{"formula": "D019 GaFe3", "case": "+2% uniaxial strain along [0001], other dimensions held", "xc": "LDA", "net magnetic moment μ [μB per atom]": 1.53}
{"formula": "calcium nickel oxide (Ca3NiO4)", "sg": "R-3c", "xc": "GAM", "net magnetic moment μ [μB per atom]": 0.25}
{"formula": "intermetallic IrNi3Cu2", "sg": "P-3m1", "xc": "PBEsol", "net magnetic moment μ [μB per atom]": 0.24}
{"formula": "manganese germanide (Mn3Ge)", "sg": "Pm-3m", "xc": "WC", "net magnetic moment μ [μB per atom]": 1.25, "experimental value": "Mn3Ge (D0_22, I4/mmm): saturation moment per atom 0.23 μB (298 K, composition Mn3.4Ge)"}
{"formula": "strontium platinum manganese germanide (SrPtMnGe2)", "sg": "I-4m2", "xc": "SCAN", "net magnetic moment μ [μB per atom]": 0.70}
{"formula": "monoclinic wolframite-type copper tungstate", "xc": "r2SCAN", "remark": "not the ground state", "net magnetic moment μ [μB per atom]": 0.17}
{"formula": "Lu3TiO", "sg": "Pm-3m", "xc": "PBEsol", "net magnetic moment μ [μB per atom]": 0.28}
{"formula": "VPt2S6", "sg": "P-3m1", "xc": "HSE12s", "net magnetic moment μ [μB per atom]": 0.12}
{"formula": "Nb2CoLaO7Br", "sg": "P4/mmm", "case": "-1.5% biaxial strain in the (001) plane", "xc": "r2SCAN", "net magnetic moment μ [μB per atom]": 0.25}
{"formula": "intermetallic Mn3Pd4In", "sg": "I4/mmm", "case": "at 8 GPa", "xc": "BEEF-vdW", "remark": "not the ground state; doubtful: it relaxed to a cell whose proportions differ from the given one's by over 8%", "net magnetic moment μ [μB per atom]": 1.64}
{"formula": "rubidium magnesium chromium iodide (RbMgCrI6)", "sg": "P312", "xc": "PBEsol+U+SOC", "net magnetic moment μ [μB per atom]": 0.34}
{"formula": "intermetallic Sc6CrIr5", "sg": "Immm", "case": "at 6 GPa", "xc": "r2SCAN", "net magnetic moment μ [μB per atom]": 0.27}
{"formula": "intermetallic IrMn2Al3", "sg": "P4/mmm", "xc": "WC", "net magnetic moment μ [μB per atom]": 0.58}
{"formula": "Fe2As2N3Br3", "sg": "P1", "case": "on the lattice of Fe2P2N3Br3", "xc": "rVV10", "net magnetic moment μ [μB per atom]": 0.00}
{"formula": "Co3Ni3Cu", "sg": "Cm", "case": "on the lattice of Co3Pt3Cu", "xc": "PBEsol", "net magnetic moment μ [μB per atom]": 1.06}
{"formula": "lithium iron iodide (LiFeI4)", "sg": "P2/m", "case": "spins alternating (100) planes", "xc": "HSE06", "remark": "doubtful: a label or description may not fit the structure that was computed", "net magnetic moment μ [μB per atom]": 0.00}